DFT results

RbCrTe2O8 (P-3)
functional: r2SCAN
volume: 16.8 Å³ per atom

V3CoNi3Si5 (R3m, #160)
functional: MACE-MPA-0 (machine-learned potential)
elastic constant C44: 49.84 GPa
Poisson's ratio (Hill average): 0.345
longitudinal speed of sound in a polycrystal: 6.123 km/s
transverse speed of sound in a polycrystal: 2.980 km/s
elastic Debye temperature: 418.4 K